First-principles data

- GaIn₃S₃Se (Pm, no. 6), -2% biaxial strain in the (001) plane: GGA-PBEsol (remark: doubtful: it relaxed to a cell whose proportions differ from the given one's by over 8%; without LO-TO splitting) highest Γ-point phonon frequency 325 1/cm
- Ag2SrCdCl6 (R3): MACE-MPA-0 (machine-learned potential) (remark: without LO-TO splitting) highest Γ-point phonon frequency 231 1/cm